First-principles data

compound & case & method & remark & result \\
\hline
Ge(110), with one H on each top Ge atom & etch step (*Ge)(*GeH)2Ge• + BCl3(g) → (*Ge)(*GeH)2GeCl + BCl2(g) (the dangling bond taking Cl from BCl3), 1.36 nm² cell & HSE06-D3(BJ)//r2SCAN+rVV10 & not checked against measurements & ΔE_ads prior to reaction (< 0 when bound) -0.43 eV; E_rxn (non-interacting products minus non-interacting reactants) 1.25 eV \\
(101) face of α-cristobalite (SiO₂) bearing 4.9 single silanols (≡Si–OH) per square nanometre & reaction Zn-O-H* + SiH3(NiPr2) → Zn-O-SiH3* + HNiPr2 (next cycle's ligand exchange; following O-H* + ZnMe2 → O-ZnMe* + CH4 and then O-ZnMe* + H2O → O-Zn(OH)* + CH4; the grafted Zn is bonded to one O and one OH of the surface), cell area 1.63 nm² & r2SCAN+rVV10 & not checked against measurements; the reference surface relaxed to a lower form & ΔE_ads of the pre-reaction complex (negative when bound) -0.80 eV; E_rxn (non-interacting reactants to non-interacting products) -0.57 eV; energy change on going from infinitely separated reactants to surface-bound products, before any desorb -1.08 eV; desorption energy of the gas-phase product 0.51 eV \\
Si(100)-(2×1), with one H on each dimer atom & etch step (*Si)2(*SiH)SiH + CF3(g) → (*Si)2(*SiH)Si• + CHF3(g) (CF3• taking H), 1.18 nm² cell & r2SCAN+rVV10 & not checked against measurements & ΔE_ads prior to reaction (< 0 when bound) -0.17 eV; E_rxn (non-interacting products minus non-interacting reactants) -1.13 eV; final-state energy relative to the separated reactants (products still adsorbed) -1.34 eV; desorption energy of the gas-phase product 0.21 eV \\
chlorinated α-Al2O3(0001), with 5.1 terminal Cl and 5.1 bridging OH per nm² & reaction O-H* + SiH(NMe2)3 → O-SiH(NMe2)2* + HNMe2 (first ligand exchange), 1.37 nm² cell & RPBE//r2SCAN+rVV10 & not checked against measurements & adsorption energy of the reactant before it reacts (negative values mean binding) 0.43 eV; reaction energy with both reactants and products at infinite separation 2.98 eV; energy of reaction from isolated reactants to isolated products, at the best site identified 1.74 eV; reaction energy excluding product desorption (separated reactants to adsorbed products) 3.13 eV; desorption energy of the gaseous product -0.15 eV \\
(0001) surface of β-Si₃N₄ terminated by NH₂ (6.0 nm⁻²) and NH (6.0 nm⁻²) & etch step (*N)2(*NH)SiCl + Cl2(g) → (*N)(*NH)SiCl2 + *NCl (Cl2 breaking the Si-N back bond (to *N)), cell area 1.50 nm² & r2SCAN+rVV10 & not checked against measurements & ΔE_ads prior to reaction (< 0 when bound) -0.75 eV; ΔE (separated reactants → product) 2.95 eV; net energy change from non-interacting reactants to product at the preferred site among those tested 2.44 eV \\
Si₀.₅Ge₀.₅(100)-2×1 with one F saturating the dangling bond of each dimer atom & etch step (*Ge)(*Si)GeF2 + HF(g) → (*Ge)GeF3 + *SiH (HF breaking the Ge-Si back bond; once the site has reacted with 1 F2), at the Ge whose 2.40 Å bond ruptures, initially bound to F at 1.72 and 1.78 Å, Si at 2.40 Å and Ge at 2.43 Å, lateral cell area 1.22 nm² & r2SCAN+rVV10 & not checked against measurements; one random arrangement of the alloy & ΔE_ads prior to reaction (< 0 when bound) -0.57 eV; ΔE (separated reactants → product) -0.26 eV \\
fluorinated monoclinic HfO₂(1̄11) surface at a F coverage of 18.3 nm⁻² & etch step HBr(g) → Br (on 1 Hf) + H (on 1 O), with the surface's Hf-F and Hf-F formed, and O-Hf and Hf-F parted (HBr splitting its H-Br bond, starting over Hf and O), 1.31 nm² supercell & ωB97M-V//r2SCAN+rVV10 & not checked against measurements; the surface is metastable, as it has a lower form & ΔE_ads before reaction (negative if bound) -0.37 eV; ΔE_rxn (separated reactants → product) 0.62 eV \\